Calculated properties

Crystal, Space group, Functional, Remark, ΔH_mix relative to SbSeCl (P63mc) and SbSeBr (P63mc) [meV per atom]
ordered SbSeBr0.5Cl0.5, "Cm, no. 8", PBEsol+D3(BJ), doubtful: it includes the strain energy of another functional's geometry, 1.916